First-principles data

the study of doping limits (r2SCAN+rVV10, against HSE06's band edges) run on Ge4TeSe3 (space group P3m1) finished: n-type pinning energy below the CBM = 0.31 eV
the study of doping limits (r2SCAN, against HSE06's band edges) run on Sr5Cu6O8 (space group Im-3m) finished: n-type pinning energy below the CBM = 1.58 eV
the study of doping limits (r2SCAN+rVV10, against HSE06's band edges) run on tellurium trioxide (space group Fd-3m) finished: n-type pinning energy below the CBM = -2.89 eV
the study of doping limits (r2SCAN+rVV10, against HSE06's band edges) run on Ga4SnSe7 (space group Pc) finished: n-type pinning energy below the CBM = 0.57 eV, lowest Fermi level attainable by p-type doping, referenced to the VBM = 0.49 eV
the study of doping limits (r2SCAN+rVV10, against HSE06's band edges) run on Cu2MgSnTe4 (space group I-42m) finished: n-type pinning energy below the CBM = 0.50 eV, lowest Fermi level attainable by p-type doping, referenced to the VBM = -0.02 eV
the study of doping limits (r2SCAN, against HSE06's band edges) run on ordered CsMg4Sb0.375As2.625 (space group P4mm) finished: n-type pinning energy below the CBM = -0.35 eV
the study of doping limits (r2SCAN, against HSE06's band edges) run on CuInMo3O8 (space group P6_3mc) finished: n-type pinning energy below the CBM = 0.66 eV
the study of doping limits (r2SCAN, against HSE06's band edges) run on Cs2Ta2W9S22 (space group Amm2) finished: n-type pinning energy below the CBM = 0.10 eV
the study of doping limits (r2SCAN, against HSE06's band edges) run on ordered Hg0.5Cd0.5O (space group R-3m) finished: n-type pinning energy below the CBM = -1.12 eV, lowest Fermi level attainable by p-type doping, referenced to the VBM = -0.09 eV, minimum of the electron and hole doping limits = -1.12 eV
the study of doping limits (r2SCAN, against HSE06's band edges) run on Tl2Ti2O5 (space group C2/m) finished: n-type pinning energy below the CBM = 0.65 eV
the study of doping limits (r2SCAN+rVV10, against HSE06's band edges) run on Rb3VSe4 (space group Pnma) finished: n-type pinning energy below the CBM = -0.59 eV
the study of doping limits (r2SCAN, against HSE06's band edges) run on hexagonal Y2O2S (space group P-3m1) finished: n-type pinning energy below the CBM = -0.64 eV, lowest Fermi level attainable by p-type doping, referenced to the VBM = 0.28 eV
the study of doping limits (r2SCAN+rVV10, against HSE06's band edges) run on ordered Sn0.5Ge0.5Se0.5S0.5 (space group Pmc2_1) finished: n-type pinning energy below the CBM = 0.32 eV
the study of doping limits (r2SCAN+rVV10, against HSE06's band edges) run on Ac3SbAsN (space group Pnma) finished: n-type pinning energy below the CBM = -1.16 eV, lowest Fermi level attainable by p-type doping, referenced to the VBM = 0.04 eV
the study of doping limits (r2SCAN+rVV10, against HSE06's band edges) run on Cs12Mg11OsCl36 (space group P-31m) finished: n-type pinning energy below the CBM = 4.18 eV
the study of doping limits (r2SCAN, against HSE06's band edges) run on Bi4Al5Ir3O18 (space group P2) finished: n-type pinning energy below the CBM = 1.50 eV
the study of doping limits (r2SCAN, against HSE06's band edges) run on arsenopyrite-type FeAsSe finished: n-type pinning energy below the CBM = 0.37 eV, lowest Fermi level attainable by p-type doping, referenced to the VBM = 0.73 eV
the study of doping limits (r2SCAN, against HSE06's band edges) run on LaAlN2 (space group I-42d) finished: n-type pinning energy below the CBM = 1.33 eV
the study of doping limits (r2SCAN+rVV10, against HSE06's band edges) run on ordered In0.25Ga0.75Sb (space group P-43m) finished: n-type pinning energy below the CBM = -0.50 eV, lowest Fermi level attainable by p-type doping, referenced to the VBM = -0.75 eV
the study of doping limits (r2SCAN+rVV10, against HSE06's band edges) run on ordered Hg0.75Zn0.25Se (space group I-42m) finished: n-type pinning energy below the CBM = -0.74 eV, lowest Fermi level attainable by p-type doping, referenced to the VBM = -0.13 eV, minimum of the electron and hole doping limits = -0.74 eV
the study of doping limits (r2SCAN+rVV10, against HSE06's band edges) run on Tl2CdGeTe4 (space group I-42m) finished: n-type pinning energy below the CBM = 0.01 eV, lowest Fermi level attainable by p-type doping, referenced to the VBM = -0.09 eV
the study of doping limits (r2SCAN, against HSE06's band edges) run on LiCuP2N4 (space group C222_1) finished: n-type pinning energy below the CBM = 3.77 eV, lowest Fermi level attainable by p-type doping, referenced to the VBM = -1.24 eV
the study of doping limits (r2SCAN, against HSE06's band edges) run on aluminum nitride (space group Pm-3n) finished: n-type pinning energy below the CBM = -1.67 eV
the study of doping limits (r2SCAN, against HSE06's band edges) run on potassium bismuthate (space group P-31c) finished: n-type pinning energy below the CBM = -1.26 eV, lowest Fermi level attainable by p-type doping, referenced to the VBM = 2.10 eV